Calculated properties

## α-cristobalite SiO2(101) terminated by 4.9 non-geminal single silanol groups per nm², reaction O-Hf(NEt2)3* + NH3 → O-Hf(NH2)(NEt2)2* + HNEt2 (co-reactant's ligand exchange; following O-H* + Hf(NEt2)4 → O-Hf(NEt2)3* + HNEt2; the grafted Hf is bonded to one O and one OH of the surface), 1.63 nm² surface cell
RPBE//r2SCAN+rVV10 results
remark: not checked against measurements
adsorption energy of the reactant before it reacts (negative values mean binding): -0.11 eV
ΔE_rxn from the separated reactants to the separated products: -0.54 eV
reaction energy from separated reactants to separated products, best site found: -0.91 eV
energy of reaction from isolated reactants to adsorbed products, before any product desorbs: 0.56 eV
E_des of the gaseous product: -1.10 eV

## chlorine-passivated Si(100)-2×1 surface with one chlorine atom on each dimer atom, etch step (*Si)2SiCl2 + H2O(g) → (*Si)SiCl2(OH) + *SiH (H2O breaking the Si-Si back bond; once the site has reacted with 1 Cl2), 1.18 nm² surface cell
HSE06-D3(BJ)//r2SCAN+rVV10 with a ωB97M-V cluster correction results
remark: not checked against measurements; includes the strain of a crowded layer
ΔE_ads prior to reaction (< 0 when bound): -0.14 eV
energy of the product state with respect to the non-interacting reactants: -1.66 eV

## otherwise H-terminated Si(001)-(2×1), reaction SiCl4(g) → SiCl3* + Cl* (dissociative adsorption; SiCl3 goes to the Ge atom and Cl to the Si atom) at the two atoms of one dimer (bare Si and bare Ge), 2.36 nm² surface cell
HSE06-D3(BJ)//r2SCAN+rVV10 results
remark: not checked against measurements
adsorption energy of the reactant before it reacts (negative values mean binding): -0.57 eV
overall reaction energy, from the separated reactants to the product: -2.61 eV